Simulation summary

Compound, Space group, Case, Functional, Electron affinity [eV]
Ge2N2O, "Imm2, orthorhombic", "(110) surface plane, slab thickness = 5.9 Å", GGA-PBE, 5.01